Calculated properties

With GFN1-xTB (tight binding), we obtain for the indium gallium aluminum nitride In3Ga2AlN6 (Cm) (-0.5% uniaxial strain parallel to [001]) a strain energy E_s of 0.100 meV atom⁻¹ and an axial stress under uniaxial loading (tensile positive) of -0.418 GPa.
With SevenNet-l3i5 (machine-learned potential), we obtain for intermetallic Co2PtNi2 (R3m) (+3.6% biaxial strain in (11-20), no Poisson relaxation) a strain energy E_s of 30.37 meV atom⁻¹ and an average of the two in-plane principal stresses (tension taken as positive) of 11.51 GPa.
With r²SCAN, we obtain for SrSi6N8 (Imm2) (-3% uniaxial strain along [001]) a strain energy E_s of 12.36 meV atom⁻¹ and an axial stress under uniaxial loading (tensile positive) of -10.87 GPa.
With PET-MAD-S 1.6+D3(BJ) (machine-learned potential), we obtain for Sn3TiS6Se2 (Cm) (+2.4% biaxial strain in (001), no Poisson relaxation) a strain energy E_s of 9.177 meV atom⁻¹ and an average of the two in-plane principal stresses (tension taken as positive) of 2.523 GPa.
Calculations on the hafnium zirconium oxide HfZrO4 (P-4m2) (under biaxial strain of -1.5% in the (001) plane) with PBEsol yield a strain energy E_s of 9.678 meV atom⁻¹ and an average of the two in-plane principal stresses (tension taken as positive) of -9.254 GPa.
With PBEsol, we obtain for Cs2TiF6 (P-3m1) (+2.4% uniaxial strain along [1-100], other dimensions held) a strain energy E_s of 0.877 meV atom⁻¹ and an axial stress under uniaxial loading (tensile positive) of 1.047 GPa.
Calculations on PtTiSiGe (Pmn21) (+3% uniaxial strain parallel to [100]) with PBE yield a strain energy E_s of 4.808 meV atom⁻¹ and an axial stress under uniaxial loading (tensile positive) of 3.245 GPa.
With SevenNet-l3i5 (machine-learned potential), we obtain for SnSi4C5 (P3m1) (+1.5% biaxial strain in (0001), no Poisson relaxation) a strain energy E_s of 8.181 meV atom⁻¹ and an average of the two in-plane principal stresses (tension taken as positive) of 7.301 GPa.
Calculations on VTa3N4O4 (Cm) (-1.5% uniaxial strain parallel to [010]) with SevenNet-l3i5+D3(BJ) (machine-learned potential) yield a strain energy E_s of 2.293 meV atom⁻¹ and an axial stress under uniaxial loading (tensile positive) of -3.646 GPa.
With PBE+D3(BJ), we obtain for WSSe (P-3m1) (+1.5% [1-100]/[11-20] shear strain) a strain energy E_s of 1.188 meV atom⁻¹ and a τ of 1.366 GPa.
With PBEsol, we obtain for 2H-CuAlO2 (P63/mmc) (+2.4% biaxial strain in the (0001) plane) a strain energy E_s of 11.10 meV atom⁻¹ and an average of the two in-plane principal stresses (tension taken as positive) of 7.462 GPa.
With PBEsol, we obtain for Hg2SSe (Cm) (+2.4% biaxial strain in (001), no Poisson relaxation) a strain energy E_s of 10.05 meV atom⁻¹ and an average of the two in-plane principal stresses (tension taken as positive) of 2.554 GPa.